Simulation summary

crystal & symmetry & case & theory & remark & highest zone-center phonon frequency [cm⁻¹] \\
\hline
Ti$_{7}$V & P$\bar{6}$m2 & - & MACE-MPA-0 (machine-learned potential) & without LO-TO splitting & 172 \\
SnSiO$_{4}$ & P2$_{1}$ & - & SevenNet-0 (machine-learned potential) & without LO-TO splitting & 1072 \\
MgZnSe$_{2}$ & P3m1 & under uniaxial strain of -1% in the [1$\bar{1}$00] direction & DFT-PBE & without LO-TO splitting & 284 \\
AlPS$_{4}$ & I222 & - & PBE+D3(BJ) & without LO-TO splitting & 577 \\
LiGaSe2 & I-42d & - & DFT-PBEsol & without LO-TO splitting & 343 \\
PdNi & P-6m2 & - & EAM (force field) & without LO-TO splitting & 248 \\
Hf$_{3}$ZrO$_{8}$ & Cmmm & - & DFT (r2SCAN) & without LO-TO splitting & 711 \\
Ta$_{2}$NbCN$_{2}$ & Pm & - & MACE-MPA-0 (machine-learned potential) & without LO-TO splitting & 566 \\